Crystal	Space group	Case	Theory	Calculated smallest direct gap [eV]
Ga4TeSeS2	-	sheet, +2% biaxial strain in its plane	PBEsol	1.360
orthorhombic ordered Ge0.5Si0.5O2	No. 65	uniaxially strained by +0.8% along [100]	revPBE+D3(BJ)	3.060